Computed values

Compound; Method; Remark; ASR (area-specific resistance) [fΩ m²]; Mean reflection coefficient for electrons [%]; G/A (Landauer) [×10¹⁵ S/m²]
Σ27 (552)[1-10] symmetric tilt grain boundary in fcc Ir; LAK + Landauer transport; the same calculation in r2SCAN missed its lab check; 0.686; 57.2; 0.8334